Calculated properties

## freestanding (112)-oriented tetragonal HfO2 (P42/nmc) thin film with a thickness of 6 cation layers, indexing cell: 3.6 × 3.6 × 5.2 Å, adsorbates: none, symmetry: constrained
one-shot HSE06 on r²SCAN+rVV10 orbitals and geometries results
remark: not checked against measurements
E_rel of the parent crystal (reference: bulk monoclinic P21/c): 155.5 meV per cation

## substrate-free Hf0.5Zr0.5O2 film 2 cation layers thick, cut parallel to the (001) plane of the monoclinic P21/c crystal, lateral cell dimensions optimized, areas counted as cut, Hf and Zr on alternating atomic planes, nothing adsorbed
r²SCAN on r²SCAN+rVV10 geometries results
remark: not checked against measurements
E_rel of the parent crystal (reference: bulk monoclinic P21/c): 0.3 meV per cation

## free-standing (001) slab of nonpolar orthorhombic (Pbcn) ZrO2 with 5 cation layers, indexing cell: 5.0 × 5.6 × 5.2 Å, adsorbates: none
r²SCAN+rVV10 results
remark: not checked against measurements
E_rel of the parent crystal (reference: bulk monoclinic P21/c): 142.5 meV per cation